First-principles data

Formula; Space group; Case; Method; Remark; Isotropic ⁸⁹Y hyperfine coupling a [MHz]; Axial ⁸⁹Y hyperfine coupling b (A∥ = a + 2b) [MHz]
alpha-Al2O3; R-3c; Y on Al's site next to Y on Al's site, charge -1, spin 1/2, about C1 symmetry, nucleus: Y with 7 O at 2.09 to 3.02 Å, part of the defect, 3.25 Å from the atom with the most spin; DFT-HSE06; "hardly checked against measurements for such a metal; the orbital term is left out, and may be large; the isotropic part lacks core polarization"; -26.0; -3.23
alpha-quartz GeO2; P3121; substitutional nitrogen on the oxygen site paired with substitutional yttrium on the germanium site (NO–YGe), charge 0, spin 1, about C1 symmetry, nucleus: Y with 5 O at 2.04 to 2.84 Å and 1 N at 2.56 Å, part of the defect, 2.56 Å from the atom with the most spin; DFT-HSE06; the isotropic part lacks core polarization; 0.85; -0.24
cubic Y2O3; -; substitutional fluorine on the oxygen site paired with substitutional zirconium on the yttrium site (FO–ZrY), charge -1, spin 1/2, on the Y site with 6 O at a mean 2.28 Å, about C1 symmetry, nucleus: Y with 6 O at 2.24 to 2.38 Å, 3.71 Å from the atom with the most spin; DFT-HSE06; "hardly checked against measurements for such a metal; the orbital term is left out, and may be large; the isotropic part lacks core polarization"; -21.5; -2.92
ordered Hf0.5Zr0.5O2; Pc; substitutional yttrium on the zirconium site paired with an oxygen monovacancy (YZr–VO), polar orthorhombic phase, Hf and Zr in alternate (001) planes, charge 0, spin 1/2, on the O site with 1 Hf and 2 Zr at a mean 2.11 Å, about C1 symmetry, nucleus: Y with 7 O at 2.20 to 3.00 Å, part of the defect, 3.82 Å from the atom with the most spin; DD-PBE0 on HSE06 geometries; the isotropic part lacks core polarization; -71.1; -6.14
monoclinic HfO2; P21/c; Y on Hf's site next to interstitial Li, charge +1, spin 1/2, about C1 symmetry, nucleus: Y with 7 O at 2.16 to 2.35 Å, part of the defect, 2.28 Å from the atom with the most spin; r2SCAN on HSE06 geometries; "a lower, rearranged state exists; the isotropic part lacks core polarization"; 3.61; -0.22